Simulation summary

Task: estimate the HSE06-D3(BJ)//r2SCAN+rVV10 result for the reaction O-TaCl2(OH)2* + H2O → O-TaCl(OH)3* + HCl (co-reactant's ligand exchange; following O-H* + TaCl5 → O-TaCl4* + HCl and then O-TaCl4* + H2O → O-TaCl3(OH)* + HCl and then O-TaCl3(OH)* + H2O → O-TaCl2(OH)2* + HCl; the grafted Ta is bonded to one O and one OH of the surface) on α-cristobalite SiO2(101) surface with 4.9 single silanol groups/nm² (computational cell spanning 1.63 nm^2) (remark: the saddle may be that of another motion).
Answer: calculated thin-slab band gap including surface states at the transition state 5.68 eV